Calculated properties

r2SCAN+rVV10 gives La3BiS3 in R3c a total magnetic moment per atom of 0.00 μB/atom. r2SCAN predicts that CaAg2F8 in P4/mcc has an E_f of -2.05 eV per atom. r2SCAN gives FeCo4SiB2 in I4/mcm a volume per atom of 9.6 Å³ per atom. r2SCAN+rVV10 predicts that Sn2IrO6 in P42/mnm has a mass density of 8.36 g/cm^3, an energy above the convex hull of competing phases of 65 meV atom⁻¹ and a cohesive energy E_c of 5.08 eV per atom. r2SCAN+rVV10 gives HgReCl6 in C2 a volume per atom of 26.0 Å³ per atom. r2SCAN+U gives Gd2Ni2O5 in R32 a magnetisation μ_0M of 0.14 T and an energy change from FM to the most stable non-FM ordering of -42 meV per magnetic atom. r2SCAN predicts that Y6FeNi in P2_1/m has a maximum atomic magnetic moment μ_max of 2.42 μ_B, a magnetisation μ_0M of 0.00 T, a magnitude of the spin polarisation of the Fermi-level density of states of 0.00 % and an energy change from FM to the most stable non-FM ordering of -28 meV per magnetic atom. r2SCAN predicts that ScAsO4(001) surface in I4_1/a has a surface energy γ of 0.78 J m⁻². r2SCAN gives NiPd2 in I4/mmm a bulk modulus B_0 of 188 GPa. r2SCAN predicts that SrSc2O2 in R-3m has a maximum atomic magnetic moment μ_max of 0.30 μ_B, a magnetisation μ_0M of 0.00 T, a magnitude of the spin polarisation of the Fermi-level density of states of 0.00 % and an energy change from FM to the most stable non-FM ordering of -7 meV per magnetic atom. r2SCAN predicts that WMo2B2 in Cmmm has an E_f of -0.37 eV per atom. r2SCAN gives Ta4Ge in Pnnm a volume per atom of 17.4 Å³ per atom. r2SCAN+rVV10 gives YCr2As3 in P6_3/mmc an E_f of -0.82 eV per atom. PBEsol predicts that Li2NiSi2 in P-3m1 has an E_f of -0.36 eV per atom. r2SCAN predicts that the (10-1) surface of MoMnC in P21/c has a WF of 3.95 eV. r2SCAN gives BiSbCl8(101) surface in Pnma a surface energy γ of 0.02 J m⁻². r2SCAN with spin-orbit coupling, self-consistent gives Bi2Cr4V3Te6 in P-3m1 a MCA constant K from self-consistent r2SCAN calculations of 0.88 MJ/m³ and a magnetocrystalline anisotropy energy per magnetic site in r2SCAN with self-consistent spin-orbit coupling of 0.276 meV. r2SCAN+rVV10 predicts that BeSi2O5 in Aem2 has an elastic shear modulus of 49 GPa and an elastic modulus (E) of 120 GPa. r2SCAN predicts that SrMgOS in Cmcm has a calculated E_g of 3.24 eV. r2SCAN+rVV10 predicts that LaPdCu2 in Cmcm has a mass density of 8.15 g/cm^3, an energy above the convex hull of competing phases of 70 meV atom⁻¹, a cohesive energy E_c of 4.60 eV per atom and a DOS at E_F of 0.56 per eV per atom. r2SCAN+rVV10 predicts that ScSb3S6 in Pnma has an E_f of -0.74 eV per atom. r2SCAN predicts that AlTi3N5 in P3m1 has a volume per atom of 10.7 Å³ per atom. r2SCAN predicts that Ta2NbCo9 in R-3m has a mass density of 11.50 g/cm^3, an energy above the convex hull of competing phases of 28 meV atom⁻¹, a cohesive energy E_c of 5.47 eV per atom and a DOS at E_F of 0.74 per eV per atom. r2SCAN+U predicts that Ca3Cu8O11 in P2/m has a maximum atomic magnetic moment μ_max of 0.63 μ_B and a magnetisation μ_0M of 0.00 T.